Computed values

monoclinic hafnium(IV) oxide [#14], defect pair of substitutional Ti on the Hf site and substitutional F on the O site, lowest-energy configuration for each charge state
functional: DD-r2SCAN
remark: its two charges lie on unlike sites or axes; not checked against measurements
donor level (0/+1) above E$_{v}$: 3.63 eV
shift per unit pressure of the (+1/0) defect level measured from the valence band edge, E$_{T}$ − E$_{V}$: 26 meV/GPa
pressure coefficient of E$_{C}$ − ε(+1/0): -18 meV/GPa

aluminium nitride, C interstitial, lowest-energy configuration for each charge state
functional: HSE
remark: the spin is unsure; not checked against measurements
donor level (0/+1) above E$_{v}$: 2.80 eV
shift per unit pressure of the (+1/0) defect level measured from the valence band edge, E$_{T}$ − E$_{V}$: -1 meV/GPa
pressure coefficient of E$_{C}$ − ε(+1/0): 45 meV/GPa

elemental silicon, defect pair of a F interstitial and a C interstitial, lowest-energy configuration for each charge state
functional: DD-r2SCAN
acceptor level (−1/0) above E$_{v}$: 0.70 eV
shift per unit pressure of the (0/-1) defect level measured from the valence band edge, E$_{T}$ − E$_{V}$: -11 meV/GPa
pressure coefficient of E$_{C}$ − ε(0/-1): -6 meV/GPa

Mo at the S site of a free-standing 2H-phase Janus MoSSe monolayer
functional: dielectric-dependent range-separated hybrid r2SCAN
remark: such values missed their lab check
donor level (0/+1) above E$_{v}$: 0.86 eV
donor level (0/+1) below E$_{c}$: 1.74 eV
(+1/0) charge transition level relative to the vacuum level: -5.48 eV
acceptor level (−1/0) above E$_{v}$: 1.78 eV
acceptor level (−1/0) below E$_{c}$: 0.81 eV
(0/-1) charge transition level relative to the vacuum level: -4.55 eV

3C-carborundum [#216], substitutional vanadium on the C site
functional: r2SCAN with HSE06 band edges
remark: less sure for a partly filled d or f shell; this method missed its lab check
double donor level (+1/+2) above E$_{v}$: 1.33 eV
double donor level (+1/+2) below E$_{c}$: 0.90 eV
donor level (0/+1) above E$_{v}$: 1.87 eV
donor level (0/+1) below E$_{c}$: 0.36 eV

α-quartz germanium(IV) oxide [#152], substitutional As on the Ge site
functional: G0W0@r2SCAN + r2SCAN relaxation energies
remark: the host's gap may be too narrow; not converged with the cell's size; not checked against measurements
transition level (−1/+1) above E$_{v}$: 4.89 eV

tin atom replacing molybdenum in a free-standing 2H-MoTe$_{2}$ monolayer
functional: HSE
remark: the defect holds the carrier little better than the perfect sheet does; a charge is only barely stable; such values missed their lab check
double acceptor level (−2/−1) above E$_{v}$: 1.54 eV
double acceptor level (−2/−1) below E$_{c}$: 0.03 eV
(-1/-2) charge transition level relative to the vacuum level: -3.67 eV

wurtzite GaN [P63mc], Nb on Ga's site, net spin 1 μB at charge +1 and 2 μB at charge 0
functional: HISS
remark: this method missed its lab check
donor level (0/+1) above E$_{v}$: 3.29 eV
donor level (0/+1) below E$_{c}$: 0.77 eV

β-trisilicon tetranitride, substitutional As on the N site, lowest-energy configuration for each charge state
functional: r²SCAN
remark: its two charges lie on unlike sites or axes; not checked against measurements
transition level (0/+2) above E$_{v}$: 1.00 eV
shift per unit pressure of the (+2/0) defect level measured from the valence band edge, E$_{T}$ − E$_{V}$: -8 meV/GPa
pressure coefficient of E$_{C}$ − ε(+2/0): 22 meV/GPa

tetragonal hafnium(IV) silicate [#141], substitutional B on the O site
functional: HSE
remark: the host's gap may be too narrow
transition level (−1/+1) above E$_{v}$: 4.74 eV
transition level (−1/+1) below E$_{c}$: 2.47 eV
double acceptor level (−2/−1) above E$_{v}$: 5.34 eV
double acceptor level (−2/−1) below E$_{c}$: 1.88 eV
triple acceptor level (−3/−2) above E$_{v}$: 5.74 eV
triple acceptor level (−3/−2) below E$_{c}$: 1.48 eV

germanium, B interstitial
functional: DD-RSH-CAM
remark: an unsure finite-size correction; a lower state may be missing; the guest may have taken a host atom's site; spin-orbit coupling matters here, and is left out; this method missed its lab check
transition level (−1/+1) above E$_{v}$: 0.51 eV
transition level (−1/+1) below E$_{c}$: 0.20 eV

low quartz (silicon(IV) oxide), defect pair of substitutional P on the Si site and substitutional N on the O site, lowest-energy configuration for each charge state
functional: DD-r2SCAN
remark: not checked against measurements
donor level (0/+1) above E$_{v}$: 3.45 eV
shift per unit pressure of the (+1/0) defect level measured from the valence band edge, E$_{T}$ − E$_{V}$: 25 meV/GPa
pressure coefficient of E$_{C}$ − ε(+1/0): 104 meV/GPa

As on In's site in free-standing monolayer InSe
functional: r2SCAN+rVV10 + spin-orbit coupling
remark: such values missed their lab check
double donor level (+1/+2) above E$_{v}$: -0.11 eV
double donor level (+1/+2) below E$_{c}$: 2.16 eV
(+2/+1) charge transition level relative to the vacuum level: -6.35 eV
donor level (0/+1) above E$_{v}$: 0.52 eV
donor level (0/+1) below E$_{c}$: 1.53 eV
(+1/0) charge transition level relative to the vacuum level: -5.72 eV

CuAu-ordered GaAlAs2 [P-4m2], interstitial Mo, an ordered alloy
functional: DD-RSH-CAM
remark: a lower state may be missing; less sure for a partly filled d or f shell; this method missed its lab check
double donor level (+1/+2) above E$_{v}$: 0.48 eV
double donor level (+1/+2) below E$_{c}$: 1.55 eV
donor level (0/+1) above E$_{v}$: 0.98 eV
donor level (0/+1) below E$_{c}$: 1.05 eV

monoclinic gallium sesquioxide, substitutional Mn on the Ga site, lowest-energy configuration for each charge state
functional: r²SCAN
remark: not checked against measurements
donor level (0/+1) above E$_{v}$: 1.87 eV
shift per unit pressure of the (+1/0) defect level measured from the valence band edge, E$_{T}$ − E$_{V}$: 26 meV/GPa
pressure coefficient of E$_{C}$ − ε(+1/0): 19 meV/GPa

wurtzite CdS [P63mc], Ti on Cd's site
functional: HSE
remark: less sure for a partly filled d or f shell; this method missed its lab check
double donor level (+1/+2) above E$_{v}$: 0.79 eV
double donor level (+1/+2) below E$_{c}$: 1.44 eV
donor level (0/+1) above E$_{v}$: 1.91 eV
donor level (0/+1) below E$_{c}$: 0.31 eV

amorphous Si$_{3}$N$_{4}$ with one added Ir atom, mean of per-cell minimum-energy sites
functional: r2SCAN+rVV10 on r2SCAN geometries
remark: not checked against measurements; a learned potential made the glass; the guest binds to a flaw of the glass in some cells
double donor level (+1/+2) above E$_{v}$: 0.17 eV
transition level (−1/+1) above E$_{v}$: 1.18 eV

c-diindium trioxide, substitutional Mo on the In site, In sublattice position coordinated by 6 O atoms, mean separation 2.19 Å, total spin magnetization 0 μB (charge state +3), 1 μB (charge state +2)
functional: HISS
remark: this method missed its lab check
triple donor level (+2/+3) above E$_{v}$: 1.81 eV
triple donor level (+2/+3) below E$_{c}$: 1.74 eV

Mo adatom defect in free-standing monolayer h-BN
functional: r2SCAN+rVV10 + spin-orbit coupling
remark: such values missed their lab check
donor level (0/+1) above E$_{v}$: 0.98 eV
(+1/0) charge transition level relative to the vacuum level: -5.06 eV

diamond (carbon), Ga substitutional, spin state with total moment 2 μB for defect charge +1 and 1 μB for defect charge 0
functional: HSE
donor level (0/+1) above E$_{v}$: 0.09 eV
donor level (0/+1) below E$_{c}$: 5.20 eV

zinc atom replacing tungsten in a free-standing 2H-WSe$_{2}$ monolayer
functional: r2SCAN+rVV10 + spin-orbit coupling
remark: such values missed their lab check
donor level (0/+1) above E$_{v}$: -0.19 eV
donor level (0/+1) below E$_{c}$: 1.60 eV
(+1/0) charge transition level relative to the vacuum level: -5.28 eV
acceptor level (−1/0) above E$_{v}$: 0.62 eV
acceptor level (−1/0) below E$_{c}$: 0.79 eV
(0/-1) charge transition level relative to the vacuum level: -4.47 eV

3R-MoS2 [R3m], Cl on S's site, on the 3a site with 3 Mo neighbours at a mean 2.40 Å
functional: G0W0@r2SCAN + r2SCAN+rVV10 relaxation energies
remark: not converged with the cell's size; not checked against measurements
donor level (0/+1) above E$_{v}$: 0.87 eV

monoclinic ordered Hf$_{0.5}$Zr$_{0.5}$O$_{2}$ [#4], substitutional B on the Hf site, ordered alloy
functional: HSE
remark: the host's gap may be too narrow; not checked against measurements
transition level (−1/+1) above E$_{v}$: 1.31 eV
transition level (−1/+1) below E$_{c}$: 4.44 eV

zinc monoselenide, substitutional As on the Zn site
functional: DD-RSH-CAM
remark: a charge may not be stable
triple donor level (+2/+3) above E$_{v}$: 0.08 eV
triple donor level (+2/+3) below E$_{c}$: 3.00 eV